We ran DFT-r2SCAN on ordered CdSe₀.₂Te₀.₈ (space group R3m) and found that its directionally averaged hole effective mass (harmonic mean) is 0.218 m0.
When LaGe₂NbO₈ (space group I4̄m2) is calculated with mBJ (remark: doubtful), the directionally averaged hole effective mass (harmonic mean) is 0.953 m0.
When Mg₂AlGaAs₂O₂ (space group Pc) is calculated with DFT-r2SCAN, the directionally averaged hole effective mass (harmonic mean) is 1.344 m0, the maximum zone-centre vibrational frequency of the computational cell is 606.1 cm-1 and the enthalpy of mixing ΔH_mix from the Pca21 end members MgGaAsO and MgAlAsO is 0.575 meV per atom.
We ran DFT-HSE06 on K₂SnWO₆ (space group Fm3̄m) (remark: doubtful) and found that its directionally averaged hole effective mass (harmonic mean) is 1.377 m0.
We ran DFT-r2SCAN on MgCu2SnTe4 (space group I-42m) and found that its directionally averaged hole effective mass (harmonic mean) is 0.167 m0.
When Fr₃At₂IBr₃Cl₃ (space group Cm) is calculated with DFT-PBEsol (remark: doubtful), the directionally averaged hole effective mass (harmonic mean) is 1.287 m0.
When ScAg2GaS4 (space group I-4) is calculated with DFT-r2SCAN, the directionally averaged hole effective mass (harmonic mean) is 2.150 m0.
When KMg₂BO₃Cl₂ (space group R32) is calculated with DFT-r2SCAN, the directionally averaged hole effective mass (harmonic mean) is 3.951 m0 and the maximum zone-centre vibrational frequency of the computational cell is 1275 cm-1.
When SrH₂PbO₂Br₂ (space group Cm) is calculated with PBEsol+D3(BJ), the directionally averaged hole effective mass (harmonic mean) is 1.780 m0.
When BiSb₃Te₄Br₄ (space group Cm) is calculated with rVV10, the directionally averaged hole effective mass (harmonic mean) is 0.870 m0, the arithmetic mean of the Voigt and Reuss shear moduli is 8.97 GPa, the VRH-averaged elastic modulus E is 23.62 GPa, the maximum zone-centre vibrational frequency of the computational cell is 168.3 cm-1, the enthalpy of mixing ΔH_mix from the P21/m end members SbTeBr and BiTeBr is -0.378 meV per atom and the Poisson's ratio (Voigt–Reuss–Hill average) is 0.317.
When PtSnS₂Se (space group C2/m) is calculated with optB88-vdW, the directionally averaged hole effective mass (harmonic mean) is 0.944 m0.
We ran GLLB-SC on Pb₂HgZnS₄ (space group P3m1) and found that its directionally averaged hole effective mass (harmonic mean) is 0.417 m0.